Formula  Symmetry  Functional  Remark  Volume per atom [Å^3/atom]
Ca$_2$Co$_4$B$_4$ON  Cmmm  HSE06 hybrid DFT  -  10.1
Ta$_2$Ga$_5$Co  C222  DFT (PBEsol)  doubtful: it relaxed to a cell whose proportions differ from the given one's by over 8%  14.8